Calculated properties

| formula | system | method | remark | quadrupole coupling C_Q of ¹⁷O [MHz] | field-gradient asymmetry η |
|---|---|---|---|---|---|
| amorphous InGaZnO4 (cooled at 270 K/ps) | O atom (bonded to 3 In and 1 Zn; 3.06 Å from the defect) at an O vacancy holding one H (charge -1; as H on metal; the missing O was bonded to 1 In, 1 Ga and 2 Zn; nearest metals Ga at 1.9 Å, Zn at 2.1 Å, In at 2.3 Å, Ga at 2.4 Å and Zn at 2.5 Å) | r2SCAN | such values missed their lab check; a learned potential made the glass; metals trap two of the electrons, and in HSE06 such forms are almost never as stable as charge +1 | 3.18 | 0.33 |